Simulation summary

SnZrO₄(111) slab (P2/c) by G0W0 from r2SCAN, with the vacuum from r2SCAN (remark: about 0.4 eV less on a face of like energy) => ionisation energy by G0W0 at the most stable face 8.83 eV, electron affinity by G0W0 at the most stable face 3.13 eV